| formula | space group | functional | remark | magnetization M [μB per atom] |
|---|---|---|---|---|
| MgSi2Se5 | C2/m | r2SCAN+rVV10 | - | 0.00 |
| Ni₅O₅·H₂O | P1̄ | r2SCAN+U+rVV10 | - | 0.00 |
| Fe₄Mo₃O₁₄ | I4̄2m | r2SCAN+U | - | 0.00 |
| VCr3Ni3 | Pm | r2SCAN meta-GGA | the magnetic order is undecided | 0.10 |